Calculated properties

Calculations on a vacuum-separated Hf₀.₅Zr₀.₅O₂ (001) slab containing 6 cation layers and constructed from the monoclinic structure (space group P21/c) (Hf and Zr in alternate planes, with 3 H2O taken up on each face per 27 Å² cell) with HSE06 on r²SCAN+rVV10 geometries (remark: this method missed its lab check; some molecules are loosely bound and turn easily; sensitive to the arrangement of H; the k-mesh can miss a band edge) yield an ionisation energy (from the bulk band edge, face with the higher vacuum level) of 6.66 eV and an ionisation energy (from the bulk band edge, face with the lower vacuum level) of 6.42 eV.
With one-shot HSE06 on r²SCAN+rVV10 orbitals and geometries, we obtain for a free-standing (112) film of 8 cation layers cut from tetragonal (P42/nmc) HfO2 (indexed on a 3.6 × 3.6 × 5.2 Å cell, with 2 H2O taken up on each face per 36 Å² cell) (remark: this method missed its lab check; it may have no barrier to the lower form; sensitive to the arrangement of H; only metastable; the k-mesh can miss a band edge) an ionisation energy (from the bulk band edge, mean of both faces) of 7.21 eV.
With one-shot HSE06 on r²SCAN+rVV10 orbitals and geometries, we obtain for a vacuum-separated ZrO₂ (111) slab containing 4 cation layers and constructed from the monoclinic structure (space group P21/c) (bare) (remark: this method missed its lab check; the k-mesh can miss a band edge) an ionisation energy (from the bulk band edge, mean of both faces) of 7.96 eV.